Calculated properties

## RhCuAl (P2/m)
r2SCAN meta-GGA results
formation energy: -0.7 eV per atom

## AlRuO4 (I41md), transition: Néel
r2SCAN linear response results
Curie-Weiss temperature by linear response: -524 K

## P4O8 (C2/c)
rev-vdW-DF2 results
formation energy: -1.9 eV per atom

## Zr2SbSe5I (C2/m)
HSE06 hybrid DFT results
computed least direct gap: 1.09 eV

## VSiF6 (R-3)
r2SCAN+U results
energy above competing phases: -47 meV/atom

## NiCrBr4 (Pc)
r2SCAN+U+rVV10 results
formation energy: -0.8 eV per atom

## BaPbCu2O4 (I4mm)
HSE06 hybrid DFT results
volume: 15 Å³ per atom

## Ta3Co5B2 (P4/mbm)
r2SCAN meta-GGA results
density: 12.40 g/cm³
energy above competing phases: 42 meV/atom
cohesive energy: 6.36 eV/atom
states at Fermi level: 0.46 per eV per atom

## TlCu2Te2 (I4/mmm)
r2SCAN+rVV10 results
net magnetic moment: 0.0 μB per atom

## AuInTe2 (Pna21)
r2SCAN+rVV10 results
formation energy: -0.2 eV per atom

## CaY2SnO6 (P1)
DFT (PBE) results
computed least direct gap: 3.71 eV

## Rb2MoO4 (P-421c)
HSE06 hybrid DFT results
computed least direct gap: 6.16 eV

## LiTlTe (Pnma)
r2SCAN+rVV10 results
shear modulus: 14.4 GPa
Young's modulus: 36.6 GPa

## Lu4Ru4Ir3As6 (I4/mmm)
DFT (PBE) results
volume: 17 Å³ per atom

## NbVC2 (R-3m)
r2SCAN meta-GGA results
volume: 10 Å³ per atom

## GaPO4 (I-4)
DFT (PBE) results
density: 2.92 g/cm³
energy above competing phases: -90 meV/atom
cohesive energy: 5.21 eV/atom
experiment: GaPO4 (trigonal, P3121): density 3.567 g/cm³

## Pd3Sb (Pmma)
r2SCAN meta-GGA results
net magnetic moment: 0.0 μB per atom

## Pb2ZnWO6 (Cm)
r2SCAN+rVV10 results
volume: 13 Å³ per atom

## KCuSe (P4/nmm)
r2SCAN meta-GGA results
density: 4.41 g/cm³
energy above competing phases: 95 meV/atom
cohesive energy: 3.15 eV/atom

## LuGe (Pnma)
r2SCAN meta-GGA results
formation energy: -0.9 eV per atom

## LiLuO2 (Pnma)
r2SCAN meta-GGA results
formation energy: -3.2 eV per atom

## double perovskite LiLa2SbO6
r2SCANh results
computed band gap: 6.0 eV

## TlBaI3 (Cmcm)
HSE06 hybrid DFT results
computed band gap: 4.1 eV

## Sr2CuSbO6 (P-1)
r2SCAN meta-GGA results
computed least direct gap: 0.54 eV